First-principles data

At the TM level, In2AlGaP2Sb2 [Pm] shows a ΔHf of -0.11 eV atom⁻¹.
At the r2SCAN level, ScCuSe2 [P-421m] (on the lattice of ScCuS2) (remark: without LO-TO splitting) shows a highest phonon wavenumber at q = 0 (without LO–TO splitting) of 313 cm⁻¹.